Computed values

DD-RSH-CAM predicts that vanadium replacing silicon in HfSiO4 (I41/amd) has a nearest-neighbor V-O distance (charge state +1) of 1.66 Å, a V displacement from the ideal lattice site, charge state +1 of 0.00 Å, a nearest-neighbor V-O distance (charge state 0) of 1.74 Å, a V displacement from the ideal lattice site, charge state 0 of 0.00 Å, a nearest-neighbor V-O distance (charge state -1) of 1.82 Å and a V displacement from the ideal lattice site, charge state -1 of 0.00 Å.